Calculated properties

Task: estimate the r²SCAN result for KAg3O4 (Pm-3n).
Answer: rigidity modulus 38 GPa and Young modulus 104 GPa

Task: estimate the r²SCAN result for SrTi3Sb4 (Fmmm).
Answer: rigidity modulus 42 GPa and Young modulus 103 GPa